DFT results

r²SCAN run on W occupying a Ru site at the coincidence-site-lattice Σ9 (221)[1-10] symmetric tilt boundary in CsCl-type RuAl, Ru substitutional site, 2.9 Å off the boundary plane, 1 solute/0.80 nm² (remark: not checked against measurements) finished: E_seg relative to a substitutional site in bulk RuAl (negative if bound) = -1.06 eV